Simulation summary

Compound; Space group; Method; Bulk modulus [GPa]
V2Sb2O7; P21/c, monoclinic; r2SCAN+U; 49
Ru3Th; Cmcm, orthorhombic; r2SCAN meta-GGA; 160